As measured, unstrained In2S3 (β, I41/amd) has a smallest direct gap of 2.03 eV (300 K, optical). At the DFT (PBEsol) level, In$_2$S$_3$ (space group R-3c) (+1% uniaxial strain along [11-20], other dimensions held) shows a calculated direct gap E$_g$,dir of 0.590 eV.